First-principles data

Calculations on orthorhombic PtPdSi₂ (No. 26) (+1% uniaxial strain along [001]) with DFT-r2SCAN yield a calculated band-gap energy of 0.0 eV.

With SevenNet-l3i5+D3(BJ) (machine-learned potential), we obtain for monoclinic Ta₃VN₄O₄ (No. 8) (-3% uniaxial strain along [010]) a strain energy of 9.108 meV/atom and a uniaxial normal stress (compression negative) of -7.128 GPa.

Calculations on rhombohedral LiSbO₃ (No. 148) with DFT-PBEsol (remark: doubtful) yield a m_h* (harmonic average over directions) of 3.300 m_0.

With DFT-r2SCAN, we obtain for rhombohedral Li₂ZrMoO₆ (No. 146) (at 7.5 GPa) a calculated lowest direct bandgap of 3.107 eV.

Calculations on InSb3Se2Te4 (Pm) with PET-OMat-S+D3(BJ) (machine-learned potential) yield a bulk modulus B_0 of 41 GPa.

With DFT-PBEsol, we obtain for Li2NbBiO6 (R3) (-0.8% uniaxial strain along [1-100]) (remark: doubtful) a m_h* (harmonic average over directions) of 1.956 m_0.

Calculations on tetragonal ZnIn₂SiO₆ (No. 123) with SevenNet-0 (machine-learned potential) yield a lowest zone-center optical phonon frequency (negative if imaginary) of -263.8 1/cm.

With LAK, we obtain for TiCu3O4 (P2/m) (at 4.5 GPa) a largest single-site spin moment (m_max) of 0.655 μB.

Calculations on orthorhombic Ru₂Rh (No. 63) (-2% biaxial strain in the (100) plane) with DFT-PBE yield a D(E) averaged from about 0.2 eV below to about 0.2 eV above E_F of 0.805 states/eV per atom.

Calculations on trigonal CoCuIn₃ (No. 156) (-1% biaxial strain in the (11-20) plane) with DFT-PBE yield a mean atomic volume of 19 Å³ per atom.

With SevenNet-l3i5 (machine-learned potential), we obtain for tetragonal Zr₂TiN₂O (No. 139) (remark: without LO-TO splitting) a top zone-centre optical mode of 565 1/cm.

Calculations on Hg2BrI (I4mm) (+3% biaxial strain in the (110) plane, other dimensions held) with DFT-PBEsol (remark: without LO-TO splitting) yield a top zone-centre optical mode of 184 1/cm.

With PET-OMat-S (machine-learned potential), we obtain for monoclinic NiTi₂S₂Se₂ (No. 8) (-1% uniaxial strain along [100]) a strain energy of 0.632 meV/atom and a uniaxial normal stress (compression negative) of -1.156 GPa.

With DFT (LDA), we obtain for tetragonal NaCuS (No. 129) (+3% biaxial strain in the (001) plane) a calculated band-gap energy of 0.4 eV.

With DFT-r2SCAN, we obtain for monoclinic ordered Hf₀.₂₅Zr₀.₇₅O₂ (No. 8) (remark: doubtful: it includes the strain energy of another functional's geometry) an E_f of -3.7 eV per atom.

With GW (G0W0 from PBE), we obtain for monoclinic InSe (C2/m) a calculated lowest direct bandgap of 1.904 eV. As measured, InSe (rhombohedral, R3m) has a smallest direct gap of 1.35 eV.